* Ni3Sn2S2 (R-3m): AM05 (remark: doubtful) average DOS within approximately ±0.4 eV of the Fermi level 0.476 states/eV per atom
* Sn2CSi (P-4m2): LDA average DOS within approximately ±0.4 eV of the Fermi level 0.089 states/eV per atom
* Au4Ga2Sn4BiSb (P-42m): RPBE+SOC (remark: doubtful) average DOS within approximately ±0.4 eV of the Fermi level 0.498 states/eV per atom
* Ni3Zn3Ge2 (Pmm2), Si incorporated on the Ge sublattice (site 1 of 2), 12.5% Si doping: PBEsol average DOS within approximately ±0.4 eV of the Fermi level 0.413 states/eV per atom